We ran HSE06 on Si_{As} in zinc-blende GaAs [F-43m] (charge state -1) and found that its distance between Si and its 4 nearest Ga neighbours is 2.38 Å and its Si–Ga stretching force constant for the 4 nearest Ga neighbors is 8.0 eV/Å². When Si on N's site in wurtzite GaN [P63mc] (charge -1) is calculated with PBEsol, the distance between Si and its 3 nearest Ga neighbours is 2.17 Å, the Si–Ga stretching force constant for the 3 nearest Ga neighbors is 15.1 eV/Å², the d(Si–Ga) for the 4th nearest Ga atom is 2.19 Å and the bond-stretching force constant k between Si and its 4th closest Ga atom is 13.7 eV/Å².